## hydroxylated α-cristobalite SiO2(101) (single silanols, 4.9 OH/nm²), band of the Si-O stretch of OH bonded to Si (mixed with the bend of OH bonded to Si; motion of the slab's own bonds; 6 modes per cell) at the reacting site before the step La-O-H* + HfCl4 → La-O-HfCl3* + HCl (earlier: LaCp3 binds at O-H and loses Cp as CpH, then H2O replaces the grafted group's Cp with OH, releasing CpH (twice)), supercell cross-section 1.6 nm²
r²SCAN+rVV10 results
remark: other bonds also changed, which the equation doesn't show
mean internuclear distance r of the bonds taking part in the stretch: 1.635 Å
longitudinal interatomic force constant (Cartesian IFC) of the bond: 25.6 eV/Å²
contrib. of named motion to band: 50 %

## wurtzite ZnO (space group No. 186), Sn_{Zn}-Mg_{Zn} complex, charge +1, spin 1/2, about Cs symmetry, nucleus: Sn with 4 O at 2.02 to 2.03 Å, part of the defect and with the most spin
PBEsol on HSE06 geometries results
remark: probably depends on the cell's size
∫(ρ↑ − ρ↓) dV over the atom's Voronoi cell: 0.115 electrons

## H diffusion along the coincidence interface of Rh(111) with two sheets of graphene, cell matching 13:16, misorientation 13.9°, strain on graphene -1.6%/-1.6%
RPBE+D4 results
remark: the same calculation in r2SCAN missed its lab check; an idealized interface; its electronic state is unsure; its dispersion energy is unsure
ΔE_seg (reference: most stable solute site in bulk Rh, negative = segregation favored): -0.52 eV

## W (space group Im-3m), ordered alloy with Ta on 1 of 16 W sites, neutral W15Ta cell of symmetry Pm-3m, in tension along [100], other stresses relaxed
r²SCAN results
remark: not checked against measurements; earlier instabilities weren't tested
ideal tensile strength (first maximum of the true stress): 32.7 GPa
critical engineering strain ε_c at peak tensile stress: 17.5 %

## short-circuited capacitor of wurtzite Al0.67Sc0.33N (0001) between a Mo(110) bottom electrode and a W(110) top electrode, 8 cation planes thick, ordered alloy with zigzag chains of the rarer cation, bcc Mo and bcc W strained to fit the film, abrupt single-domain model, polarized away from the top interface
RPBE on r²SCAN+rVV10 geometries results
remark: not checked against measurements
out-of-plane E-field in the film (negative if depolarizing): 2.5 MV/cm

## monoclinic HfO2, Li_{i}-Si_{Hf} complex, charge 0, spin 1/2, about C1 symmetry, nucleus: Hf with 7 O at 2.04 to 2.24 Å, 3.37 Å from the atom with the most spin
PBEsol on HSE06 geometries results
remark: this charge is never the stable one; the isotropic part lacks core polarization
isotropic hyperfine coupling constant of ¹⁷⁷Hf: 13.8 MHz
dipolar ¹⁷⁷Hf hyperfine coupling constant T (A∥ = a_iso + 2T): 1.00 MHz

## cation-deficient wurtzite Zn0.67Mg0.33O with 4.17% of cation sites vacant to compensate Al on 8.33% of cation sites, zero stress, single Zn26Mg16Al4O48 SQS, homogeneous polarization switching via the nonpolar h-BN-like phase
PBEsol results
remark: not checked against measurements
switching barrier E_b: 32.4 meV per formula unit
end-point energy difference of the switching path (final minus initial) at fixed dopant arrangement: 14.6 meV per formula unit

## interstitial B in the subsurface of Si-terminated ZrSi2(021), c < a < b axes, B loading 1.6 atoms/nm², preferred subsurface site, depth 0–2.58 Å
rev-vdW-DF2 results
remark: metastable, as a structure with a displaced host atom lies lower
z(B) − z(top atoms of clean surface): -2.51 Å
shortest B–Si distance: 2.07 Å
AIM atomic charge q_B: -1.29 e

## amorphous gallium zinc oxide with an atomic Ga:Zn ratio of 1:2, Ga atom (neighbours O at 1.83, 1.85, 1.87 and 1.92 Å; nearest metal Ga at 3.13 Å; 2.21 Å from the defect) at interstitial H (charge +1; as a hydroxyl; nearest metals Ga at 2.2 Å, Ga at 2.4 Å, Zn at 2.5 Å, Zn at 2.7 Å and Zn at 2.9 Å)
r²SCAN results
remark: not checked against measurements; a learned potential made the glass; without the cell's charged background, about 0.2 eV higher per unit of positive charge; with the core hole its sign may differ
Ga 1s BE shift (initial state only) vs. mean Ga BE of the defect-free film: 0.39 eV
initial-state contribution to the Ga 1s binding energy shift, referenced to the same atom with no defect present: 0.58 eV

## bare θ-TaN(0001), ending in Ta, O atom (in C6MoO6; bonded to C, and to 2 Ta of the surface; one of 2 alike) of reacted Mo(CO)6 (split into C5MoO5 (on Ta) and CO (on Ta)), areal coverage of 1.12 per square nanometer
PBEsol ΔSCF on r²SCAN+rVV10 geometries results
remark: not checked against measurements; the surface is metastable, as it has a lower form; other products may be lower
O 1s XPS chemical shift (work function of the adsorbate-free surface added) from O bound to C in gas-phase molybdenum hexacarbonyl: -2.70 eV

## calcium- and silicon-codoped wurtzite GaN, with 8.33% and 8.33% of cation sites occupied, respectively, (0001) film biaxially strained by -2%, one Ga40Ca4Si4N48 SQS, P reversal in 48 f.u., lowest path found, path unconstrained
PBEsol results
remark: not checked against measurements
switching barrier E_b: 100.0 meV per formula unit

## dissociative electron capture by gaseous FeBr2(CO)2 to give FeBr(CO)2⁻ and atomic bromine
CCSD(T)//ωB97X-D3(BJ) results
remark: not checked against measurements; a large triples correction
thermodynamic energy threshold E_thr at 0 K: 0.60 eV

## bulk ZnSe (F-43m) in which 1.56% of the selenium sites are occupied by nitrogen (impurity density 3.4×10²⁰ cm⁻³), periodic neutral impurities, r2SCAN lattice of the undoped host, spin-orbit coupling neglected
TASK on r²SCAN geometries results
remark: not checked against measurements
valence band maximum minus Fermi energy for the pristine crystal with an equal number of holes in the rigid-band picture: 0.092 eV
rigid-band DOS at E_F of the host at the same p-type carrier concentration: 5.7e+21 per eV per cm³

## the aqueous oxidation of the Si-Si bond of Si(OH)3-SiH2PH2 (a cluster model of phosphorus-doped silicon) by peracetic acid, 3 further explicit waters, etchant at 1 mol/L, multistep oxidation
ωB97M-V/SMD//B3LYP-D4 results
remark: this method missed its lab check
gas-phase electronic energy component of the Gibbs free energy of activation at 25 °C: -11.7 kJ mol⁻¹
continuum solvation component of the Gibbs free energy barrier at 25 °C: 21.4 kJ mol⁻¹
vibrational zero-point term in the activation Gibbs energy at T = 25 °C: 7.2 kJ mol⁻¹
thermal enthalpy contribution to ΔG‡ at 25 °C: -3.1 kJ mol⁻¹
entropic component of the activation free energy (−TΔS, 25 °C): 61.5 kJ mol⁻¹

## reaction AlH(CH3)2* → Al(CH3)2* + H* on Al-terminated γ-TiAl(110) precovered with 8.8 Cl per nm², cell cross-section 1.37 nm^2
RPBE//rev-vdW-DF2 results
remark: the surface itself rearranges; the layer rearranges into a lower form than its reference; an adsorbed state may be short-lived; the layer has a lower arrangement that the search missed; counts from the reactant's rearranged layer; the top may be too high, as its layer is in a higher form than the reactant's; the search may have missed a lower arrangement of the layer; may include a further rebuilding of the surface; the layer is metastable
E_a of the reverse step, with the products adsorbed apart as the reference: 0.67 eV

## bilayer of WSiGeN4 (N-Si-N-W-N-Ge-N from the bottom) on WSi2N4 in AbBcBbA CbBaBbC stacking, stacking listed bottom to top, anions in uppercase, layers strained to a common in-plane lattice constant
rev-vdW-DF2 with spin-orbit coupling results
remark: not checked against measurements
zone-center VBM energy with the top-side vacuum level set to zero: -5.807 eV
layer-projected weight of the valence band maximum (VBM) on layer 1 from the bottom: 63 %
layer-projected weight of the valence band maximum (VBM) on layer 2 from the bottom: 37 %
E_C(K) − E_vac,top: -3.998 eV
proportion of the conduction-band-edge state localised in layer 1 from the bottom: 0.00 %
proportion of the conduction-band-edge state localised in layer 2 from the bottom: 100 %

## bare Cu(111) surface, N atom (in NH2; bonded to 2 H, and to 2 Cu of the surface; one of 2 alike) of the adsorbed product of the step N2H4 → NH2* + NH2* (N2H4 dissociates at its N-N bond), areal coverage of 1.14 per square nanometer
RPBE ΔSCF on r²SCAN+rVV10 geometries results
remark: the product may have lower forms
BE(N 1s) relative to the Fermi edge with single-line experimental calibration: 397.62 eV

## polar orthorhombic (Pca21) ZrO2 with uncompensated vacancies on 1.56% of the O sites, clamped to the polar phase's (001) plane at -2% biaxial strain, in its own lowest orientation, Zr32O63 cell
HSE06 on r²SCAN+rVV10 geometries results
remark: not checked against measurements
ΔE_HOMO relative to the polar Pca2_1 film, aligned at the anions: 0.02 eV
conduction band edge relative to that of the polar Pca21 film, with levels aligned at the anions: -0.08 eV

## reaction acac* → CH3C(CH)O* + CH3CO* on Al/Ru-terminated RuAl(110), acac: acetylacetonate
rev-vdW-DF2 results
remark: this method missed its lab check
activation energy (E_a) relative to the adsorbed reactant state: 0.74 eV

## homogeneous gas-phase protolytic reaction between WH2Cl3 and H2 producing WH3Cl2 and HCl
PBE0-D3(BJ)//ωB97X-D3(BJ) results
remark: the same calculation in ωB97M-V missed its lab check on transition metals' reaction enthalpies; a structure keeps a stray imaginary mode; strong spin-orbit coupling is left out
298 K reaction enthalpy: 94.0 kJ mol⁻¹

## In-Ga-Zn oxide (amorphous, 3:2:1 metal atomic ratio), O atom (neighbours Zn at 2.00 Å (which has 3 O), Zn at 2.10 Å (4 O), In at 2.10 Å (4 O), In at 2.35 Å (5 O); 2.47 Å from the defect) at an O vacancy holding two H (charge 0; as two H on metals; the missing O was bonded to 1 In, 1 Ga and 1 Zn; nearest metals Ga at 1.8 Å, Zn at 1.9 Å, In at 2.2 Å, Ga at 3.2 Å and Ga at 3.5 Å)
HSE06 ΔSCF on r²SCAN geometries results
remark: not checked against measurements; a learned potential made the glass
core-electron binding energy shift ΔCEBE of O 1s from the O mean in the defect-free film: 0.11 eV

## initially adsorbate-free p(2×2) asymmetric-dimer Si(100) slab with F added at an areal density of 13.5 nm⁻², one impact of a neutral 50 eV Ar atom, 30° off-normal incidence, trajectory 1.53 Å from F sitting 1.0 Å above the top and 1.74 Å from F sitting 0.9 Å above the top, 0 K substrate, depths referenced to the uppermost host atom, positive downward, negative above it
r²SCAN molecular dynamics results
remark: one trajectory, not a mean
r(projectile–nearest atom) at t = 453.1 fs: 3.61 Å

## decomposition of Al(CH3)2Cl* to Al(CH3)Cl* + CH3* on CH2CHCH2-covered Al/Co-terminated CoAl(110) at 3.3 CH2CHCH2/nm², cell cross-section 0.91 nm^2
RPBE//rev-vdW-DF2 results
remark: the barrier may be too high, as the path starts above the reactants' lowest state; the saddle has no imaginary mode on a rigid slab
apparent activation barrier, referenced to the gas-phase reactant: 0.90 eV
TS energy shift, covered minus clean surface, gas-referenced: 1.10 eV

## cubic La2O3 (space group Ia-3), Mg on La's site, on the 8a site with 6 O neighbours at a mean 2.45 Å
r²SCAN results
number of unpaired electrons per defect of charge +2: 1
number of unpaired electrons per defect of charge +1: 0.0
number of unpaired electrons per defect of charge -1: 0.0
m_loc(Mg), q = +2, PAW-sphere projection: 0.00 Bohr magnetons

## P_Cl in free-standing monolayer β-ZrNCl
dielectric-dependent range-separated hybrid r²SCAN results
remark: a further charge may be stable
stable charge state at midgap Fermi level: 1 e
most positive stable charge state: 2 e
most negative stable charge state: -2 e

## amorphous indium zinc oxide with an atomic In:Zn ratio of 2:1, O atom (bonded to 3 In and 1 Zn; 3.22 Å from the defect) at an O vacancy (charge +2; the missing O was bonded to 3 In; nearest metals In at 2.4 Å, In at 2.5 Å, Zn at 2.8 Å, In at 3.2 Å and In at 3.4 Å)
r²SCAN results
remark: not checked against measurements; a learned potential made the glass; without the cell's charged background, about 0.2 eV higher per unit of positive charge; with the core hole its sign may differ
O 1s BE shift (initial state only) vs. mean O BE of the defect-free film: 0.17 eV
initial-state contribution to the O 1s binding energy shift, referenced to the same atom with no defect present: 0.18 eV

## reaction Ti(N(CH3)2)4* + H* → Ti(N(CH3)2)3* + HN(CH3)2* on Si/Ti-terminated C54-TiSi2(131) (axes a < b < c)
optB88-vdW//rev-vdW-DF2 results
remark: the same calculation in rev-vdW-DF2 missed its lab check; only an estimate, as no saddle converged
ΔE‡ from the separately adsorbed reactants: 0.81 eV

## H-covered diamond(111), neutral N atom on C's site, 0.88 nm² cell
r²SCAN+rVV10 results
remark: a carrier lies partly on the slab's underside; a state is metallic, and so sensitive to the k-mesh; its k-points omit Γ, so the gap may be too wide
theoretical slab band gap with N in the top atomic layer: 0.00 eV
theoretical gap of the thin slab with its surface states (with N in the fourth atomic layer): 0.00 eV

## gas-phase dissociation Ge(SMe)4⁺ → Ge(SMe)3 + SMe⁺ (rearranged)
ωB97M-V//ωB97X-D3(BJ) results
remark: not checked against measurements
ΔE of dissociation at 0 K: 2.73 eV

## Al(CH3)2Cp adsorbed on Al-terminated NiAl(100)
detailed balance with unit sticking on optB88-vdW//rev-vdW-DF2 results
remark: the same calculation in rev-vdW-DF2 missed its lab check on binding energies; an adsorbate's ring lies on the surface, and has nearly left its metal
log₁₀ of the desorption rate coefficient in s⁻¹ at 200 °C: -9.8
log₁₀ of the desorption rate coefficient in s⁻¹ at 300 °C: -4.6
log₁₀ of the desorption rate coefficient in s⁻¹ at 400 °C: -0.9

## V_As near the HfO2/GaAs(110) interface, GaAs side of interface 1 (upper (110) face, against HfO2), 0.9 Å deep, coordinated by 3 Ga + 1 Hf
r²SCAN results
remark: one site in one model; a metastable level in HSE06; the same calculation in HSE06 missed its lab check
thermodynamic charge transition level ε(+3/+2) referenced to the GaAs valence band maximum: 0.03 eV

## In vacancy close to the interface between Al2O3 and the In-terminated InP(001) surface, interface 1 (Al2O3 on the upper cation-terminated (001) face of InP), 0.2 Å into InP, bonded to 3 O + 2 P
HISS results
remark: one site in one model; the defect moves or rebonds away from this site; includes a wider rearrangement of the stack; not converged with the cell's size; the same calculation in HSE06 missed its lab check
spacing of the (q/q−1) and (q+1/q) charge transition levels, U_eff = ε(q/q−1) − ε(q+1/q), at q = 0: -2.09 eV